| compound | case | theory | remark | Hf 4f7/2 CLS relative to the substrate component [eV] |
|---|---|---|---|---|
| hydroxylated monoclinic HfO2(-111) surface (2.3 terminal OH/nm², 2.3 bridging OH/nm²) | surface Hf atom (bonded to 6 O, and to Cl of the adsorbate; 1.7 Å below the adsorbate-free surface's top heavy atom; one of 2 alike) beside the adsorbed product of the step O-H* + HfCl4 → O-HfCl3* + HCl, surface concentration Γ = 0.76 nm⁻² | PBEsol ΔSCF on r2SCAN+rVV10 geometries | its lab check passed, but had no case like this; the product may have lower forms; less sure for a transition metal in a compound | 0.12 |